Calculated properties

PBEsol gives HfMo3N4 (P-3m1) (-1.5% biaxial strain in the (0001) plane) a near-Fermi-level density of states (DOS, window half-width ≈ 0.2 eV) of 0.353 states/eV per atom, a strain energy of 9.461 meV/atom and a mean in-plane normal stress in the tension-positive convention of -10.06 GPa.
PET-OMat-S (machine-learned potential) predicts that HfVN2 (hafnium vanadium nitride) (P-6, no. 174) (remark: without LO-TO splitting) has a highest optical phonon frequency at Γ of 695 1/cm.